Calculated properties

ClF3 adsorbed on aminated monoclinic HfO2(001), with 3.8 bridging NH2 and 3.8 bridging OH per nm², coverage 0.95 per nm², intact
functional: r2SCAN+rVV10
remark: the surface is metastable, as it has a lower form; at best metastable, as a reacted form is lower in r2SCAN+rVV10
net QTAIM charge of the adsorbate: -0.27 e
ΔE_vac on adsorption: 0.51 eV

Co(CH2CHCH2)(CO)3(ads) on CoSi2(111) (Si-term., 6.1 CH2CHCH2/nm² preadsorbed), in-plane cell area 1.49 nm²
functional: RPBE//rev-vdW-DF2
remark: the same calculation in rev-vdW-DF2 missed its lab check on clean surfaces; the surface itself rearranges
adsorption energy E_ads (negative = bound): 0.56 eV
adsorption energy penalty vs. the clean surface (positive = weaker binding): 0.27 eV

w-Al0.67Sc0.33N(0001) capacitor (Pt(111) electrodes, shorted, V = 0), 8 cation planes thick, ordered alloy with zigzag chains of the rarer cation, fcc Pt strained to fit the film, abrupt single-domain model, with Ru in place of the metal of the electrode's first plane at its top interface
functional: PBEsol with a finer k-mesh on r2SCAN+rVV10 geometries
remark: not checked against measurements; an electrode reconstructed
ΔE (Pup state minus P_down state): 1.36 J m⁻²

α-quartz SiO2 (P3221), S on O's site next to Sn on Si's site, charge +3, spin 1/2, about C1 symmetry, nucleus: S with 2 O at 1.55 Å, part of the defect and with the most spin
functional: r2SCAN on HSE06 geometries
remark: the sign means little, as η is near 1
CQ(³³S): -30.9 MHz

reaction Ir(EtCp)(cod)* → Ir(cyclo[C(CHCH3)CHCHCHCH])(cod)* + H* on Ir(211) precovered with 1.1 (EtCp) per nm², 1.82 nm² cell, cod: 1,5-cyclooctadiene
functional: rev-vdW-DF2
remark: the layer rearranges into a higher form than its reference, and a lower one may exist; the search may have missed a lower arrangement of the layer
length of the breaking C-H bond in the transition state: 1.47 Å
transition-state imaginary-mode wavenumber with immobile slab atoms, sign dropped: 636 cm⁻¹
net atomic Bader charges summed over the adsorbate in the transition state: -0.28 e
ZPE correction to Ea,fwd: -0.13 eV

amorphous In-Ga-Zn oxide (In:Ga:Zn = 1:1:4), Zn atom (with a share of the trapped electrons; neighbours O at 1.96, 1.99 and 2.04 Å; nearest metal Zn at 2.48 Å; 2.11 Å from the defect) at an O vacancy with one H 3.8 Å away (charge -1; as H on metal; the missing O was bonded to 1 In, 1 Ga and 2 Zn; the metals nearest to the vacant site are Zn at 1.6 Å, In at 1.6 Å, Zn at 2.1 Å, Zn at 2.4 Å and Ga at 2.9 Å)
functional: HSE06 on r2SCAN geometries
remark: such values missed their lab check; a learned potential made the glass; it may ionize in a larger cell; metals trap two of the electrons, and in HSE06 such forms are almost never as stable as charge +1
C_Q(⁶⁷Zn): 27.6 MHz
EFG asymmetry parameter η: 0.16

(2×1)-reconstructed Si(100) surface with each dimer atom capped by a single H, etch step (*Si)SiBr3 + Br2(g) → *SiBr + SiBr4(g) (Br2 breaking the last Si-Si back bond; once the site has reacted with 2 HBr), simulation cell of 1.18 nm²
functional: RPBE//r2SCAN+rVV10
remark: not checked against measurements; may include the relief of strain in an etched pit
energy of the separated products relative to the separated reactants: -2.96 eV

a single H adatom on Al(110)
functional: r2SCAN+rVV10
remark: not checked against measurements
adsorption energy referenced to the isolated gas-phase atom (negative if bound): -2.465 eV